First-principles data

When KAgZn3O4 [Cm] (+1.6% biaxial strain parallel to (010)) is calculated with DFT-r2SCAN (remark: without LO-TO splitting), the maximum zone-center phonon frequency (no LO-TO splitting) is 584 cm-1.

We ran rVV10 on ordered MoS0.5SeTe0.5 [P3m1] and found that its minimum optical phonon frequency ω_min at the Γ point (imaginary modes negative) is 23.14 cm-1.

When MgGa2SnAs4 [I-42m] is calculated with PET-MAD-S 1.6 (machine-learned potential), the elastic stiffness constant C44 is 39.03 GPa, the VRH Poisson's ratio is 0.276, the polycrystalline longitudinal sound velocity is 4.485 km/s, the isotropic aggregate VS is 2.494 km/s and the θD from the mean sound velocity is 281.8 K.

When ZrRhAl2 [P4/mmm] is calculated with DFT-r2SCAN, the cell volume per atom is 16.4 Å³/atom.

We ran PET-OMAD-S (machine-learned potential) on Cu2ZnAsS4 [I-42m] and found that its compression modulus is 78 GPa.

When Y2Ni2Si [Immm] is calculated with vdW-DF2 (remark: doubtful: it includes the strain energy of another functional's geometry), the formation enthalpy is -0.57 eV per atom.

We ran vdW-DF-cx on Hf5Pd3 [P4/mmm] and found that its cell volume per atom is 18.6 Å³/atom.

We ran DFT (LDA) on Rb2AgRhH6 [P-3m1] and found that its cell volume per atom is 15.1 Å³/atom.

We ran HLE16 on Na2Al2OSe3 [C2] and found that its hole effective mass mh* harmonically averaged over directions is 1.665 m₀.

When In3AuBi4 [I-42m] (at the lattice parameters of In3AuSb4) is calculated with r²SCAN+SOC, the density of states within about 0.2 eV of the Fermi energy is 0.378 states/eV per atom.

When WCu4 [I4/m] is calculated with DFT-PBEsol, the ρ(300 K) is 36.4 μΩ cm.

When LaAuTe [P4/nmm] is calculated with DFT-r2SCAN, the unit-cell parameter a is 4.505 Å, the c is 8.670 Å, the mass per unit volume is 8.748 g/cm3 and the average nearest-neighbor distance is 3.212 Å.

When Ag5Pd [R32] is calculated with DFT-PBEsol, the formation enthalpy is -0.02 eV per atom.

When Mn2FeAl [P4/mmm] (at the lattice parameters of Mn2FeGa) is calculated with DFT-PBEsol, the minimum optical phonon frequency ω_min at the Γ point (imaginary modes negative) is 175.5 cm-1.

When AuSeCl [P-1] is calculated with optPBE-vdW (remark: without LO-TO splitting), the maximum zone-center phonon frequency (no LO-TO splitting) is 325 cm-1.

We ran DFT-HSE06 on TiPdSi [P63mc] and found that its cell volume per atom is 15.0 Å³/atom.